{"compound": "amorphous Al2O3 with 7.2 F atoms/nm²", "system": "F atom (bonded to C, and to Al of the surface) of intact adsorbed hexafluorobutadiene, adsorbate coverage of 0.90 per nm²", "method": "HSE06 ΔSCF on r2SCAN+rVV10 geometries", "remark": "its lab check passed, but had no case like this; one small patch, and a learned potential made the glass; the surface is metastable, as it has a lower form", "F 1s binding energy (referenced to the vacuum level of the adsorbate-free surface, calibrated to one measured line) [eV]": 694.79}
{"compound": "clean GaN(10-10) surface", "system": "F atom (bonded to Xe, and to Ga of the surface) of intact adsorbed XeF2, adsorbate coverage of 1.01 per nm²", "method": "PBEsol ΔSCF on r2SCAN+rVV10 geometries", "remark": "its lab check passed, but had no case like this; at best metastable, as a reacted form is lower; less sure, as electrons probably drifted into a level that the hole pulls down", "F 1s binding energy (referenced to the vacuum level of the adsorbate-free surface, calibrated to one measured line) [eV]": 689.61}
{"compound": "Ge(001)–HfO2 interface", "system": "added F atom (bonded to 1 Ge at 1.78 Å; 0.9 Å into the amorphous HfO2 from the interface) at a Ge dangling bond (backed by three Ge) with added F (charge 0; 0.1 Å into the amorphous HfO2 from the interface) in a stack", "method": "r2SCAN ΔSCF on HSE06 geometries", "remark": "atoms' shifts narrowly missed their lab check; one small model of the interface; includes a wider rearrangement of the stack; atoms move off their sites", "F 1s peak position in binding energy (zero at the Ge VBM, one-point experimental calibration) [eV]": 683.51}
{"compound": "bare SnO2 rutile (110) surface", "system": "F atom (bonded to Sn of the surface) of reacted MoF6 (split into F5Mo (on O and Sn) and F (on Sn)), adsorbate coverage of 0.78 per nm²", "method": "r2SCAN ΔSCF on r2SCAN+rVV10 geometries", "remark": "its lab check passed, but had no case like this; other products may be lower", "F 1s binding energy (referenced to the vacuum level of the adsorbate-free surface, calibrated to one measured line) [eV]": 689.74}
{"compound": "clean AlN(10-10) surface", "system": "F atom (bonded to B, and to Al of the surface; one of 2 alike) of intact adsorbed BF3, adsorbate coverage of 1.08 per nm²", "method": "PBEsol ΔSCF on r2SCAN+rVV10 geometries", "remark": "its lab check passed, but had no case like this; at best metastable, as a reacted form is lower; a bond of the surface opens", "F 1s binding energy (referenced to the vacuum level of the adsorbate-free surface, calibrated to one measured line) [eV]": 692.00}
{"compound": "TiN(111), with a full layer of NH in the places of the next N", "system": "F atom (bonded to Ti of the surface; accepting an H bond from N; one of 2 alike) of reacted SF6 (split into F4S (with no bond to the surface) and 2 × F (on Ti)), coverage 1.08 per nm²", "method": "r2SCAN ΔSCF on r2SCAN+rVV10 geometries", "remark": "its lab check passed, but had no case like this; an idealized termination; other products may be lower", "F 1s core-level binding energy relative to EF (calibrated against one experimental peak) [eV]": 684.06}
{"compound": "bare β-Si3N4(0001)", "system": "F atom (in C2F3; bonded to C; F-C 1.31 Å) of reacted hexafluorobutadiene (split into C2F3 (on N and Si), C2F2 (on N and Si) and F (on Si)), coverage 0.67 per nm²", "method": "PBEsol ΔSCF on r2SCAN+rVV10 geometries", "remark": "its lab check passed, but had no case like this; the surface is metastable, as it has a lower form; other products may be lower; less sure, as electrons probably drifted into a level that the hole pulls down", "F 1s binding energy (referenced to the vacuum level of the adsorbate-free surface, calibrated to one measured line) [eV]": 693.57}
{"compound": "hydroxyl-covered monoclinic ZrO2(-111) with a bridging OH density of 4.5 × 10¹⁴ cm⁻²", "system": "F atom (bonded to Zr of the surface) of intact adsorbed ClF3, adsorbate coverage of 0.75 per nm²", "method": "r2SCAN ΔSCF on r2SCAN+rVV10 geometries", "remark": "its lab check passed, but had no case like this; at best metastable, as a reacted form is lower", "F 1s binding energy (referenced to the vacuum level of the adsorbate-free surface, calibrated to one measured line) [eV]": 688.78}
{"compound": "aminated monoclinic HfO2(001), with 3.8 bridging NH2 and 3.8 bridging OH per nm²", "system": "F atom (in F5Mo; bonded to Mo; F-Mo 1.87 Å) of reacted MoF6 (split into F5Mo (on O) and F (on Hf)), coverage 0.95 per nm²", "method": "PBEsol ΔSCF on r2SCAN+rVV10 geometries", "remark": "its lab check passed, but had no case like this; the surface is metastable, as it has a lower form; other products may be lower; less sure, as electrons probably drifted into a level that the hole pulls down", "F 1s binding energy (referenced to the vacuum level of the adsorbate-free surface, calibrated to one measured line) [eV]": 688.60}
{"compound": "bare GaAs(110)", "system": "F atom (bonded to 2 Ga of the surface) of reacted ClF3 (split into Cl (on As), F (on As) and 2 × F (on Ga)), coverage 0.74 per nm²", "method": "PBEsol ΔSCF on r2SCAN+rVV10 geometries", "remark": "its lab check passed, but had no case like this; other products may be lower", "F 1s binding energy (referenced to the vacuum level of the adsorbate-free surface, calibrated to one measured line) [eV]": 689.67}
{"compound": "Al2O3 on GaN(0001)", "system": "added F atom (bonded to 1 Al at 1.82 Å and 1 Ga at 1.91 Å with an angle of 137°; 0.8 Å into the amorphous Al2O3 from the interface at the Ga face (0001) of GaN) at an O vacancy with added 2 F (charge 0; 0.7 Å into the amorphous Al2O3 from the interface at the Ga face (0001) of GaN) in a stack", "method": "HSE06 ΔSCF", "remark": "atoms' shifts narrowly missed their lab check; one small model of the interface; the glass has partly ordered", "F 1s core-level energy below the GaN valence band maximum, with one-point calibration to experiment [eV]": 683.57}
{"compound": "Ge(100)-(2×1):H,OH with one of each on every dimer and all OH along the same edge of the row", "system": "F atom (bonded to Ge of the surface; F-surface Ge 1.74 Å) of reacted ClF3 (split into ClF (with no bond to the surface) and 2 × F (on Ge)), adsorbate coverage of 0.78 per nm²", "method": "HSE06 ΔSCF on r2SCAN+rVV10 geometries", "remark": "other products may be lower", "F 1s binding energy (referenced to the vacuum level of the adsorbate-free surface, calibrated to one measured line) [eV]": 688.79}
{"compound": "(111)-oriented bixbyite Y2O3 with a bare surface", "system": "F atom (in C5HF6O2; bonded to C; one of 5 alike) of reacted hexafluoroacetylacetone (enol) (split into C5HF6O2 (on Y) and H (on O)), adsorbate coverage of 0.52 per nm²", "method": "r2SCAN ΔSCF on r2SCAN+rVV10 geometries", "remark": "its lab check passed, but had no case like this; other products may be lower", "F 1s binding energy (referenced to the vacuum level of the adsorbate-free surface, calibrated to one measured line) [eV]": 694.15}
{"compound": "amorphous HfO2/monolayer WSe2 stack", "system": "added F atom (bonded to 2 W at 2.09 to 2.14 Å with an angle of 96°; 2.0 Å into the monolayer WSe2 from the interface) at a Se vacancy with added 2 F (charge -2; 1.2 Å into the monolayer WSe2 from the interface) in a stack", "method": "PBEsol ΔSCF on HSE06+D3(BJ) geometries", "remark": "atoms' shifts narrowly missed their lab check; one small model of the interface", "F 1s BE with respect to the VBM of monolayer WSe2 (calibrated to one measured peak) [eV]": 683.60}
{"compound": "bare Al(111)", "system": "F atom (bonded to Al of the surface; one of 2 alike) of reacted XeF2 (split into Xe (with no bond to the surface) and 2 × F (on Al)), coverage 0.91 per nm²", "method": "RPBE ΔSCF on r2SCAN+rVV10 geometries", "remark": "its lab check passed, but had no case like this; other products may be lower", "F 1s core-level binding energy relative to EF (calibrated against one experimental peak) [eV]": 683.79}
{"compound": "hydroxylated β-Ga2O3(010), with 5.8 terminal OH and 5.8 bridging OH per nm²", "system": "F atom (in F5W; bonded to W) of the adsorbed product of the step O-H* + WF6 → O-WF5* + HF, coverage 0.73 per nm²", "method": "HSE06 ΔSCF on r2SCAN+rVV10 geometries", "remark": "its lab check passed, but had no case like this; the product may have lower forms; less sure, as electrons probably drifted into a level that the hole pulls down", "F 1s binding energy (referenced to the vacuum level of the adsorbate-free surface, calibrated to one measured line) [eV]": 690.14}